PBE predicts that cubic perovskite potassium niobate (+1.5% (001) biaxial strain) has an elastic strain energy of 7.519 meV atom⁻¹ and an avg. in-plane stress (+ = tension) of 5.909 GPa.
MACE-MPA-0 (machine-learned potential) gives Au2 Bi1 In1 O4 (space group P-3m1, No. 164) a lowest zone-centre optic mode frequency (negative when imaginary) of 32.49 cm⁻¹.
HSE06@PBE gives Cd2 S6 Se1 Te1 Zn6 (space group Pm, No. 6) (+3% (100) biaxial strain) a calculated E_gap of 1.4 eV.
PBEsol gives In1 N5 Sc4 (space group Immm, No. 71) (-1.5% (001) biaxial strain) a volume per atom of 11 Å3/atom.
PBE predicts that Ru3PtRh2 (space group P3m1) (-3% biaxial strain in the (0001) plane) (remark: doubtful: it includes the strain energy of another functional's geometry) has an elastic strain energy of 108.9 meV atom⁻¹.
PBEsol gives zinc telluride (space group F-43m, No. 216) (+2.4% (001) biaxial strain) a density of 5.624 g cm⁻³, a nearest-neighbor distance averaged over all atoms of 2.647 Å, a shortest center-to-vertex distance in the Te coordination polyhedron of 2.647 Å, a first-shell Te bond distance (max.) of 2.647 Å and a (001) out-of-plane strain of -2.748 %. Experimentally, unstrained ZnTe (F-43m) has a density of 5.636 g/cm³ (300 K).
PBE gives Lu1 Nb1 O8 Si2 (space group I-4m2, No. 119) (+3.6% (100) biaxial strain) a volume per atom of 12 Å3/atom.
PBE predicts that NiCuAl2 (space group P4mm) has a volume per atom of 13 Å3/atom.
PBE predicts that LiCuH2 (space group R-3m) (started as R-3m) has a calculated direct band gap of 0.674 eV.
PBEsol gives Al1 As2 Ga1 (space group P-4m2, No. 115) a lattice parameter along the a axis of 4.015 Å, a cell parameter along the c axis of 11.32 Å, a density of 4.488 g cm⁻³ and a nearest-neighbor distance averaged over all atoms of 2.455 Å.
PBEsol predicts that CoNi3Si8 (space group Pmmm) (at 15 GPa) has a first-shell Co bond distance (max.) of 2.255 Å and a ΔV/V of -7.255 %.
PBE gives Hf1 Si4 Ti2 Zr1 (space group Pm, No. 6) (-0.5% (001) biaxial strain) a lattice parameter along the a axis of 5.137 Å, a lattice constant b of 3.700 Å, a cell parameter along the c axis of 6.812 Å, a density of 6.129 g cm⁻³, a nearest-neighbor distance averaged over all atoms of 2.536 Å and a shortest center-to-vertex distance in the Hf coordination polyhedron of 2.657 Å.
LDA predicts that Ge2 Te5 Y2 (space group P-3m1, No. 164) (-1.5% (0001) biaxial strain) has a calculated direct band gap of 0.969 eV.
GFN1-xTB (tight binding) predicts that Mo1 S1 Se1 (space group P-6m2, No. 187) (remark: doubtful: it relaxed to a cell whose proportions differ from the given one's by over 8%) has a volume per atom of 19 Å3/atom.
PBEsol predicts that Al1 O6 Sc1 Y2 (space group P4/mmm, No. 123) (10 GPa) (remark: doubtful) has a harmonic mean of the directional hole effective masses of 0.803 m_0.
LDA (VWN) predicts that WMoO4 (space group P-6m2) has a harmonic mean of the directional hole effective masses of 0.479 m_0.
GFN1-xTB (tight binding) gives As1 Ga2 In3 N6 (space group P3m1, No. 156) an elastic modulus C44 of 25.67 GPa.
r2SCAN predicts that Nb2 O6 Pb1 Sr1 (space group P4/mmm, No. 123) (remark: doubtful: it includes the strain energy of another functional's geometry) has an enthalpy of formation of -2.6 eV per atom.
PBEsol predicts that Hg1 Se1 Sn1 Te1 (space group Pm, No. 6) has a volume per atom of 27 Å3/atom.
PBE predicts that mazorite (Ba3P2O8) has a calculated direct band gap of 5.391 eV.
PBE predicts that Cr2 Cu1 Sc1 Se6 (space group R3, No. 146) (remark: doubtful: it includes the strain energy of another functional's geometry) has an enthalpy of formation of -0.7 eV per atom.
PET-MAD-S 1.6 (machine-learned potential) gives Al1 B2 Ga1 N4 (space group Cm, No. 8) (ordering with Cm symmetry, 54% of pairs unlike) a volume per atom of 8 Å3/atom.
PBEsol gives La1 Zn2 (space group P6/mmm, No. 191) (+1.5% [1-100]/[0001] shear strain) a lowest zone-centre optic mode frequency (negative when imaginary) of 119.4 cm⁻¹.
PBEsol gives Ba3GeSe4 (space group P4/mmm) (remark: without LO-TO splitting) a maximum zone-center phonon frequency (no LO-TO splitting) of 192 cm⁻¹.